Computed values

When a surface Si atom (bonded to 3 Si, and to O of the adsorbate; 0.3 Å below the adsorbate-free surface's top heavy atom; one of 2 alike) beside reacted H2O2 (split into 2 × OH (on Si)) on p(2×2) asymmetric-dimer reconstruction of clean Si(100) (coverage 0.85 per nm²) is calculated with r2SCAN ΔSCF on r2SCAN+rVV10 geometries (remark: other products may be lower), the E$_{B}$(Si 2p3/2) (adsorbate-free surface E$_{vac}$ = 0, calibrated to one experimental line) is 104.93 eV, the Si 2p3/2 CLS relative to the substrate component is 0.69 eV, the Si 2p3/2 XPS shift due to initial-state effects, measured from the substrate's own peak is 0.30 eV and the relaxation contribution to the Si 2p3/2 chemical shift with respect to the substrate peak is 0.39 eV.
When a surface Si atom (bonded to 3 O, and to Si of the adsorbate; 3.3 Å below the adsorbate-free surface's top heavy atom) beside reacted SiCl2 (inserted into a surface Si-O bond) on non-crystalline SiO$_{2}$ carrying 4.1 OH per nm² of surface (coverage 0.69 per nm²) is calculated with HSE06 ΔSCF on r2SCAN+rVV10 geometries (remark: its lab check passed, but had no case like this; one small patch, and a learned potential made the glass; the surface is metastable, as it has a lower form; other products may be lower), the E$_{B}$(Si 2p3/2) (adsorbate-free surface E$_{vac}$ = 0, calibrated to one experimental line) is 108.33 eV and the Si 2p3/2 CLS relative to the substrate component is -0.58 eV.